Crystal & Space group & Functional & Result \\
\hline
CaZrCo2 & P4/mmm & PBEsol+DMFT & largest local d moment surviving at long times in the paramagnet 0.358 μ_B; maximum instantaneous local moment of a d shell 1.430 μ_B; mass enhancement factor 1.753 \\
tetragonal Cs2TaOCl5 & I4mm & DFT (LDA) & electron band mass 1.56 m_e \\